formula & symmetry & case & functional & remark & result \\
\hline
In6P5Sb & #156 & - & GFN1-xTB (tight binding) & - & cell volume per atom 28 Å^3/atom \\
WOBr3 & C2/m & +2% uniaxial strain along [100] & DFT-LDA & - & mean density of states in a window of roughly ±0.2 eV centred on E_F 0.922 states/eV per atom \\
In2Al2PSb3 & #25 & - & DFT (PBEsol) & - & lowest q = 0 optical phonon frequency ν_opt (minus sign if imaginary) 39.43 1/cm; direction-averaged lattice contribution to the thermal conductivity at 300 K 10.14 W/mK; Tr(κ_L)/3 at 300 K with zero isotopic mass variance 10.19 W/mK \\
BaCdSn2Te4 & #10 & - & DFT (PBEsol) & - & G_H 15.81 GPa; Young's modulus E in the Hill approximation 42.13 GPa; Poisson's ratio (Hill) 0.333; polycrystalline longitudinal sound velocity 3.167 km s⁻¹; polycrystalline transverse sound velocity 1.586 km s⁻¹; Debye characteristic temperature from elastic data 165.2 K \\
Cd3SnSe4 & #121 & under uniaxial strain of +1% in the [100] direction & DFT (PBEsol) & - & computed electronic band gap 0.9 eV \\
Fr2KYBr6 & #225 & - & HSE06 hybrid DFT & doubtful: it includes the strain energy of another functional's geometry & E_f -2.1 eV per atom \\
RuAl7 & P4/mmm & - & r2SCAN meta-GGA & - & ab-plane electron-phonon resistivity at 300 K 9.940 μΩ-cm; phonon-limited resistivity along the c axis at 300 K 15.70 μΩ-cm; λ 0.506; electron mean free path at 300 K 8.751 nm \\
Ti4PdInC2 & #187 & in the unit cell of Ti4CuInC2 & DFT-LDA & - & mean density of states in a window of roughly ±0.2 eV centred on E_F 0.687 states/eV per atom \\
NaBiHf2O6 & #146 & - & DFT-LDA & doubtful: it includes the strain energy of another functional's geometry & E_f -3.1 eV per atom \\
B3NP2 & #44 & +3% strain along the [010] axis, no transverse cell relaxation & HSE06 hybrid DFT & - & computed electronic band gap 1.5 eV \\
Mg3CuAl3Ge2 & #189 & - & r2SCAN meta-GGA & - & E_f -0.2 eV per atom \\
Be3ZnSe4 & #215 & - & vdW-DF3-opt1 & without LO-TO splitting & highest-frequency Γ mode without LO–TO splitting 550 1/cm \\